Formula & Symmetry & Case & Theory & Remark & Surface energy [J/m2] \\
\hline
(11-20)-oriented BaSi2 surface & P6/mmm & 12.3 Å thick film & DFT (PBEsol) & - & 0.49 \\
(001)-oriented Ru2Pt surface & Immm & 8.2 Å thick film & DFT (PBE) & doubtful: it includes the strain energy of another functional's geometry & 3.19 \\
(010)-oriented GeSiN2O surface & Cc & 5.7 Å thick film & DFT (PBE) & - & 1.72 \\
(100)-oriented Sr2TiSnO6 surface & I4/m & 11.2 Å thick film & DFT (PBE) & doubtful: it includes the strain energy of another functional's geometry & 0.98 \\
(001)-oriented YSc2N3 surface & Immm & 4.9 Å thick film & DFT (PBE) & doubtful: it includes the strain energy of another functional's geometry & 3.16 \\
(0001)-oriented 1T-Li2MnO2 surface & - & 10.5 Å thick film & DFT (PBEsol) & - & 0.47 \\
(010)-oriented MgZn2O3 surface & Imm2 & 14.7 Å thick film & RPBE+U & doubtful: it includes the strain energy of another functional's geometry & 0.79 \\
(11-20)-oriented ordered HgS0.5Te0.5 surface & R3m & 8.8 Å thick film & r²SCAN+D4 & doubtful: it includes the strain energy of another functional's geometry & 0.17 \\
(001)-oriented PbBi surface & Fm-3m & 12.8 Å thick film & DFT-LDA & doubtful: it includes the strain energy of another functional's geometry & 0.42 \\
(110)-oriented rock-salt HfN surface & Fm-3m & 6.4 Å thick film & DFT (PBE) & - & 2.71 \\
(100)-oriented IrCo2Pt surface & I-4m2 & 3.7 Å thick film & SevenNet-l3i5 (machine-learned potential) & - & 1.65 \\
(100)-oriented In3PAsSb surface & Imm2 & 11.1 Å thick film & RPBE & doubtful: it includes the strain energy of another functional's geometry & 0.33 \\
(100)-oriented In2AlAs3 surface & Imm2 & 8.4 Å thick film & PET-MAD-S 1.6 (machine-learned potential) & - & 0.64 \\
(100)-oriented CoNiSi2 surface & Pmn2_1 & 7.8 Å thick film & DFT-LDA & doubtful: it includes the strain energy of another functional's geometry & 2.57 \\
(11-20)-oriented rhombohedral GeTe surface & - & 12.7 Å thick film & SevenNet-0 (machine-learned potential) & - & 0.28 \\
(110)-oriented NiCu2 surface & Fm-3m & 11.3 Å thick film & DFT (PBEsol) & doubtful: it includes the strain energy of another functional's geometry & 1.51 \\